CsClF2 in P4/mmm / the Bethe-Salpeter equation (on r²SCAN's bands) / binding energy of the lowest singlet exciton by the Bethe-Salpeter equation: 3.659 eV / height of the first bright exciton above the lowest singlet: 2627 meV / separation of the lowest singlet from the first that isn't dark: 2627 meV / total oscillator strength of the first bright exciton: 0.20 per nm³ / best-polarised oscillator strength of the first bright exciton: 0.3 per nm³ / height of the lowest singlet exciton above the lowest triplet: 950.8 meV
tetragonal zircon bismuth orthovanadate, gap: HSE06 / the Bethe-Salpeter equation (on r²SCAN's bands) / binding energy of the lowest singlet exciton by the Bethe-Salpeter equation: 0.464 eV / height of the first bright exciton above the lowest singlet: 0.000 meV / separation of the lowest singlet from the first that isn't dark: 0.000 meV / total oscillator strength of the first bright exciton: 2.32 per nm³ / best-polarised oscillator strength of the first bright exciton: 7.0 per nm³ / height of the lowest singlet exciton above the lowest triplet: 192.4 meV
Cs$_6$OSe$_2$ in P$\bar{3}$m1, no. 164 / the Bethe-Salpeter equation (on r²SCAN's bands) / binding energy of the lowest singlet exciton by the Bethe-Salpeter equation: 0.727 eV / height of the first bright exciton above the lowest singlet: 438 meV / total oscillator strength of the first bright exciton: 0.16 per nm³ / best-polarised oscillator strength of the first bright exciton: 0.2 per nm³ / height of the lowest singlet exciton above the lowest triplet: 17.2 meV
CuGaCl$_4$ in P$\bar{4}$2c, no. 112 / the Bethe-Salpeter equation (on r²SCAN's bands) / binding energy of the lowest singlet exciton by the Bethe-Salpeter equation: 0.757 eV / height of the first bright exciton above the lowest singlet: 0.000 meV / total oscillator strength of the first bright exciton: 0.25 per nm³ / best-polarised oscillator strength of the first bright exciton: 0.4 per nm³ / height of the lowest singlet exciton above the lowest triplet: 127.5 meV
thallium(I) tungstate in F$\bar{4}$3m, no. 216 / the Bethe-Salpeter equation (on r²SCAN's bands) / binding energy of the lowest singlet exciton by the Bethe-Salpeter equation: 0.481 eV / height of the lowest singlet exciton above the lowest triplet: 39.4 meV
NaLiS in P4/nmm, no. 129 / the Bethe-Salpeter equation (on r²SCAN's bands) / binding energy of the lowest singlet exciton by the Bethe-Salpeter equation: 0.365 eV / height of the first bright exciton above the lowest singlet: 0.000 meV / total oscillator strength of the first bright exciton: 3.22 per nm³ / height of the lowest singlet exciton above the lowest triplet: 56.2 meV
portlandite (hydrated lime) / the Bethe-Salpeter equation (on r²SCAN's bands) / binding energy of the lowest singlet exciton by the Bethe-Salpeter equation: 0.940 eV / height of the first bright exciton above the lowest singlet: 0.000 meV / separation of the lowest singlet from the first that isn't dark: 0.000 meV / total oscillator strength of the first bright exciton: 5.40 per nm³ / best-polarised oscillator strength of the first bright exciton: 8.1 per nm³ / height of the lowest singlet exciton above the lowest triplet: 196.8 meV
ZnMoO4 in P2/c, gap: G0W0 / the Bethe-Salpeter equation (on r²SCAN's bands) / binding energy of the lowest singlet exciton by the Bethe-Salpeter equation: 0.398 eV / height of the first bright exciton above the lowest singlet: 0.000 meV / separation of the lowest singlet from the first that isn't dark: 0.000 meV / total oscillator strength of the first bright exciton: 0.51 per nm³ / best-polarised oscillator strength of the first bright exciton: 1.5 per nm³ / height of the lowest singlet exciton above the lowest triplet: 105.3 meV
NaNH2 in Pmmn / the Bethe-Salpeter equation (on r²SCAN's bands) / binding energy of the lowest singlet exciton by the Bethe-Salpeter equation: 0.764 eV / height of the first bright exciton above the lowest singlet: 0.000 meV / total oscillator strength of the first bright exciton: 1.80 per nm³ / best-polarised oscillator strength of the first bright exciton: 5.4 per nm³ / height of the lowest singlet exciton above the lowest triplet: 190.0 meV
Hg$_3$AlOF$_7$ in P3m1, no. 156 / the Bethe-Salpeter equation (on r²SCAN's bands) / binding energy of the lowest singlet exciton by the Bethe-Salpeter equation: 1.092 eV / height of the first bright exciton above the lowest singlet: 0.000 meV / total oscillator strength of the first bright exciton: 0.48 per nm³ / best-polarised oscillator strength of the first bright exciton: 0.7 per nm³ / height of the lowest singlet exciton above the lowest triplet: 402.2 meV
RbAuN4 in I4/mmm / the Bethe-Salpeter equation (on r²SCAN's bands) / binding energy of the lowest singlet exciton by the Bethe-Salpeter equation: 1.222 eV / height of the first bright exciton above the lowest singlet: 0.000 meV / total oscillator strength of the first bright exciton: 1.27 per nm³ / best-polarised oscillator strength of the first bright exciton: 3.8 per nm³ / height of the lowest singlet exciton above the lowest triplet: 338.0 meV
Li$_3$GaAl$_2$O$_6$ in C2/m, no. 12, gap: G0W0 / the Bethe-Salpeter equation (on r²SCAN's bands) / binding energy of the lowest singlet exciton by the Bethe-Salpeter equation: 0.712 eV / height of the first bright exciton above the lowest singlet: 0.000 meV / separation of the lowest singlet from the first that isn't dark: 0.000 meV / total oscillator strength of the first bright exciton: 1.46 per nm³ / best-polarised oscillator strength of the first bright exciton: 4.4 per nm³ / height of the lowest singlet exciton above the lowest triplet: 364.3 meV
RbZnSF in P6$_3$mc, no. 186 / the Bethe-Salpeter equation (on r²SCAN's bands) / binding energy of the lowest singlet exciton by the Bethe-Salpeter equation: 0.362 eV / height of the first bright exciton above the lowest singlet: 0.000 meV / separation of the lowest singlet from the first that isn't dark: 0.000 meV / height of the lowest singlet exciton above the lowest triplet: 48.4 meV
RbSb(PF$_6$)F$_3$ in R3m, no. 160, gap: G0W0 / the Bethe-Salpeter equation (on r²SCAN's bands) / binding energy of the lowest singlet exciton by the Bethe-Salpeter equation: 3.076 eV / height of the first bright exciton above the lowest singlet: 0.000 meV / separation of the lowest singlet from the first that isn't dark: 0.000 meV / total oscillator strength of the first bright exciton: 2.13 per nm³ / best-polarised oscillator strength of the first bright exciton: 3.2 per nm³ / height of the lowest singlet exciton above the lowest triplet: 1902.1 meV
yttrium triamide in P2$_1$/c, no. 14 / the Bethe-Salpeter equation (on r²SCAN's bands) / binding energy of the lowest singlet exciton by the Bethe-Salpeter equation: 0.863 eV / height of the first bright exciton above the lowest singlet: 0.000 meV / separation of the lowest singlet from the first that isn't dark: 0.000 meV / total oscillator strength of the first bright exciton: 2.25 per nm³ / best-polarised oscillator strength of the first bright exciton: 6.7 per nm³ / height of the lowest singlet exciton above the lowest triplet: 108.9 meV
CsCuO in Pnma, no. 62 / the Bethe-Salpeter equation (on r²SCAN's bands) / binding energy of the lowest singlet exciton by the Bethe-Salpeter equation: 0.499 eV / height of the first bright exciton above the lowest singlet: 0.000 meV / total oscillator strength of the first bright exciton: 1.15 per nm³ / best-polarised oscillator strength of the first bright exciton: 3.4 per nm³ / height of the lowest singlet exciton above the lowest triplet: 60.5 meV
CuNbOCl$_4$ in P4/n, no. 85 / the Bethe-Salpeter equation (on r²SCAN's bands) / binding energy of the lowest singlet exciton by the Bethe-Salpeter equation: 0.332 eV / height of the first bright exciton above the lowest singlet: 163 meV / separation of the lowest singlet from the first that isn't dark: 163 meV / total oscillator strength of the first bright exciton: 1.46 per nm³ / best-polarised oscillator strength of the first bright exciton: 2.2 per nm³ / height of the lowest singlet exciton above the lowest triplet: 30.6 meV
parascandolaite (potassium magnesium trifluoride) / the Bethe-Salpeter equation (on r²SCAN's bands) / binding energy of the lowest singlet exciton by the Bethe-Salpeter equation: 1.610 eV / height of the first bright exciton above the lowest singlet: 0.000 meV / total oscillator strength of the first bright exciton: 16.32 per nm³ / best-polarised oscillator strength of the first bright exciton: 16.3 per nm³ / height of the lowest singlet exciton above the lowest triplet: 287.6 meV
KVMoO6 in Pnma / the Bethe-Salpeter equation (on r²SCAN's bands) / binding energy of the lowest singlet exciton by the Bethe-Salpeter equation: 2.054 eV / separation of the lowest singlet from the first that isn't dark: 571 meV / height of the lowest singlet exciton above the lowest triplet: 194.5 meV
Li$_6$NCl$_3$ in R$\bar{3}$, no. 148 / the Bethe-Salpeter equation (on r²SCAN's bands) / binding energy of the lowest singlet exciton by the Bethe-Salpeter equation: 0.703 eV / height of the first bright exciton above the lowest singlet: 0.000 meV / total oscillator strength of the first bright exciton: 0.33 per nm³ / height of the lowest singlet exciton above the lowest triplet: 116.5 meV
CsAsSe2 in Cm / the Bethe-Salpeter equation (on r²SCAN's bands) / binding energy of the lowest singlet exciton by the Bethe-Salpeter equation: 1.311 eV / height of the first bright exciton above the lowest singlet: 623 meV / total oscillator strength of the first bright exciton: 0.45 per nm³ / best-polarised oscillator strength of the first bright exciton: 1.4 per nm³ / height of the lowest singlet exciton above the lowest triplet: 477.1 meV
NaYO2 in P63/mmc, gap: G0W0 / the Bethe-Salpeter equation (on r²SCAN's bands) / binding energy of the lowest singlet exciton by the Bethe-Salpeter equation: 0.559 eV / height of the first bright exciton above the lowest singlet: 44 meV / separation of the lowest singlet from the first that isn't dark: 44 meV / total oscillator strength of the first bright exciton: 8.75 per nm³ / best-polarised oscillator strength of the first bright exciton: 13.1 per nm³ / height of the lowest singlet exciton above the lowest triplet: 345.0 meV
CsSbO$_2$ in C2/c, no. 15 / the Bethe-Salpeter equation (on r²SCAN's bands) / binding energy of the lowest singlet exciton by the Bethe-Salpeter equation: 0.931 eV / height of the first bright exciton above the lowest singlet: 494 meV / total oscillator strength of the first bright exciton: 0.22 per nm³ / height of the lowest singlet exciton above the lowest triplet: 484.5 meV